First-principles data

Q: What does DFT (r2SCAN) give for the (10$\bar{1}$0) facet of WCu$_5$ (P6$_3$22) (7.8 Å thin film) (remark: doubtful: it includes the strain energy of another functional's geometry)?
A: The surface energy is 2.22 J/m2.

Q: What does DFT-PBEsol give for the (11$\bar{2}$0) facet of AlBN$_2$ (R3m) (4.3 Å thin film)?
A: The surface energy is 1.77 J/m2.

Q: What does DFT-PBE give for the (100) facet of SrAg$_2$Sn$_2$ (I4/mmm) (4.6 Å thin film)?
A: The surface energy is 0.62 J/m2.

Task: estimate the rigid-ion Morse (force field) result for the (001) facet of zirconium titanate (C2/m) (14.4 Å thin film).
Answer: surface energy 2.49 J/m2

Task: estimate the PET-MAD-S 1.6 (machine-learned potential) result for the (001) facet of Rb$_2$CaH$_4$ (I4/mmm) (7.3 Å thin film).
Answer: surface energy 0.18 J/m2

Q: What does DFT (r2SCAN) give for the (010) surface of YSc2InAlN5 (Imm2) (9.2 Å film)?
A: The surface energy is 1.01 J/m2.

Q: What does DFT-PBE give for the (0001) facet of hcp cadmium metal (16.9 Å thin film) (remark: doubtful: it includes the strain energy of another functional's geometry)?
A: The surface energy is 0.21 J/m2.
In experiments on Cd (phase not stated), the mean surface energy is 0.67 J/m² (573 K).

Q: What does DFT-PBE give for the (11$\bar{2}$0) facet of TiW$_3$Al$_2$C$_2$ (P3m1) (7.5 Å thin film) (remark: doubtful: it includes the strain energy of another functional's geometry)?
A: The surface energy is 2.65 J/m2.

Task: estimate the LAK result for the (010) facet of Cd$_3$SeTe$_2$ (Imm2) (13.5 Å thin film) (remark: doubtful: it includes the strain energy of another functional's geometry).
Answer: surface energy 0.28 J/m2

Q: What does DFT-PBEsol give for the (100) facet of WMo (Cmmm) (11.0 Å thin film)?
A: The surface energy is 3.98 J/m2.

Q: What does DFT-PBE give for the (110) facet of TiTaRu$_2$ (Fm$\bar{3}$m) (4.4 Å thin film) (remark: doubtful: it includes the strain energy of another functional's geometry)?
A: The surface energy is 2.25 J/m2.

Task: estimate the DFT-PBE result for the (010) facet of silicon dioxide (Cc) (8.8 Å thin film).
Answer: surface energy 1.75 J/m2
Experimentally, SiO2 (amorphous) has a mean surface energy of 0.259 J/m² (296 K, surface enthalpy, dried precipitated silica gel, heat of solution calorimetry).

Task: estimate the DFT (r2SCAN) result for the (10$\bar{1}$0) facet of 2H-zinc sulphide (10.0 Å thin film) (remark: doubtful: it includes the strain energy of another functional's geometry).
Answer: surface energy 0.49 J/m2

Q: What does PET-MAD-S 1.6 (machine-learned potential) give for the (110) facet of SnSSe (Imma) (10.6 Å thin film)?
A: The surface energy is 0.36 J/m2.

Task: estimate the PET-OMAD-S (machine-learned potential) result for the (100) facet of GeSc$_2$Te$_4$ (I$\bar{4}$m2) (8.9 Å thin film).
Answer: surface energy 0.34 J/m2

Q: What does DFT-PBE give for the (10-11) surface of ilmenite-type LiNbO3 (R-3) (13.0 Å film)?
A: The surface energy is 0.63 J/m2.

Task: estimate the rVV10 result for the (11-20) surface of MgS2 (R-3m) (3.9 Å film) (remark: doubtful: it includes the strain energy of another functional's geometry).
Answer: surface energy 0.60 J/m2

Task: estimate the MEAM (force field) result for the (10$\bar{1}$0) facet of C14 CaMg$_2$ (5.4 Å thin film).
Answer: surface energy 0.67 J/m2

Task: estimate the DFT-PBEsol result for the (100) facet of TaNO (C2/m) (12.4 Å thin film).
Answer: surface energy 1.05 J/m2

Task: estimate the vdW-DF-cx result for the (100) facet of tetragonal zirconium dioxide (9.0 Å thin film) (remark: doubtful: it includes the strain energy of another functional's geometry).
Answer: surface energy 1.71 J/m2
As measured, ZrO2 (tetragonal, P42/nmc) has a mean surface energy of 0.9 J/m² (nanostructure, surface enthalpy, nanocrystalline samples, area from XRD crystallite size, oxide melt solution calorimetry).

Q: What does SevenNet-l3i5 (machine-learned potential) give for the (001) facet of TaNi$_3$ (Pmmn) (13.5 Å thin film)?
A: The surface energy is 2.25 J/m2.

Task: estimate the rVV10 result for the (110) surface of ZrTiN2 (P4/mmm) (4.5 Å film) (remark: doubtful: it includes the strain energy of another functional's geometry).
Answer: surface energy 1.54 J/m2

Q: What does DFT (r2SCAN) give for the (10$\bar{1}$0) facet of stage-1 LiC$_6$ (3.7 Å thin film) (remark: doubtful: it includes the strain energy of another functional's geometry)?
A: The surface energy is 3.78 J/m2.

Q: What does PET-MAD-S 1.6 (machine-learned potential) give for the (001) facet of β-tin(II) fluoride (P2$_1$2$_1$2$_1$) (12.3 Å thin film)?
A: The surface energy is 0.12 J/m2.

Task: estimate the DFT-PBE result for the (11$\bar{2}$0) facet of Al$_3$P$_2$As (P3m1) (3.9 Å thin film).
Answer: surface energy 0.65 J/m2

Task: estimate the LAK result for the (010) facet of ScAlN$_2$ (C2/m) (7.6 Å thin film) (remark: doubtful: it includes the strain energy of another functional's geometry).
Answer: surface energy 2.89 J/m2

Task: estimate the PBEsol+D3 result for the (11$\bar{2}$0) facet of MgZnTe$_2$ (R3m) (6.6 Å thin film) (remark: doubtful: it includes the strain energy of another functional's geometry).
Answer: surface energy 0.54 J/m2

Q: What does optB88-vdW give for the (11-20) surface plane of Pb2RbAsBr2 (P-6m2, No. 187) (4.3 Å film) (remark: doubtful: it includes the strain energy of another functional's geometry)?
A: The surface energy is 0.37 J/m2.

Q: What does r2SCAN+rVV10 give for the (001) facet of sodium magnesium fluoride (Pnma) (10.7 Å thin film)?
A: The surface energy is 0.90 J/m2.

Q: What does DFT-PBEsol give for the (10$\bar{1}$1) facet of Sn$_4$As$_3$ (R$\bar{3}$m) (3.5 Å thin film)?
A: The surface energy is 0.65 J/m2.

Task: estimate the DFT (LDA) result for the (11-20) surface of SrMg2N2 (P-3m1) (5.5 Å film) (remark: doubtful: it includes the strain energy of another functional's geometry).
Answer: surface energy 1.62 J/m2

Task: estimate the DFT (r2SCAN) result for the (010) facet of technetium dioxide (P2$_1$/c) (4.8 Å thin film) (remark: doubtful: it includes the strain energy of another functional's geometry).
Answer: surface energy 1.78 J/m2